Calculated properties

* rhombohedral As1 Cd1 Ga1 Se1 (space group No. 160): PBEsol volume 25.2 A^3/atom
* tetragonal As1 Ga1 In2 P2 (space group No. 119): BEEF-vdW volume 25.8 A^3/atom
* orthorhombic Ge1 Si4 Sn3 (space group No. 25): HISS volume 25.0 A^3/atom
* hexagonal magnesium vanadium gallium carbide (MgV4GaC2) (space group No. 187): HSE06 volume 12.3 A^3/atom